{"formula": "GaAs", "sg": "F-43m", "case": "ordered alloy with Ge on 1 of 8 Ga sites, neutral Ga7GeAs8 cell of symmetry F-43m, in shear on (111) along [11-2], other stresses relaxed", "xc": "r2SCAN", "distance between the Ga-As neighbours that the load stretches most (at 38.5% shear strain) [Å]": 2.570, "distance between the Ga-As neighbours that the load stretches most (at 42% shear strain) [Å]": 2.575, "distance between the Ga-As neighbours that the load stretches most (at 45.5% shear strain) [Å]": 2.586, "distance between the Ga-As neighbours that the load stretches most (at 49% shear strain) [Å]": 2.595}